According to r²SCAN, Zr<sub>6</sub>SnBi [No. 200] has a L* of 78, a CIELAB red-green coordinate a* of 3, a yellowness (b*) of 9 and a chroma C* of 10. At the r2SCAN+rVV10 level, PtPb<sub>3</sub>Bi [No. 136] shows a L* of 85, a CIELAB red-green coordinate a* of -1, a yellowness (b*) of 3 and a chroma C* of 4.